First-principles data

PBEsol predicts that Ni2SeS in P-6m2 has an elastic constant C13 of 112.6 GPa, an elastic constant C33 of 211.9 GPa, an elastic constant C44 of 3.17 GPa and a Poisson's ratio (Hill average) of 0.454. PBE+D3(BJ) predicts that YGaN2 in P-4m2, #115 has an elastic constant C13 of 115.0 GPa, an elastic constant C33 of 166.3 GPa and an elastic constant C44 of 27.59 GPa. PBEsol gives Co2IrTa in P4/mmm, #123 an elastic constant C13 of 204.3 GPa, an elastic constant C33 of 441.9 GPa, an elastic constant C44 of 206.9 GPa, a Drude plasma energy (mean over directions) of 4.530 eV, a Drude plasma energy (in the basal plane) of 4.321 eV and a Drude plasma energy (along c) of 4.922 eV. PBEsol predicts that Cu2InGaO4 in P-3m1 (on the lattice of Cu2InAlO4) (remark: doubtful) has an elastic constant C13 of 147.0 GPa and an elastic constant C33 of 500.3 GPa.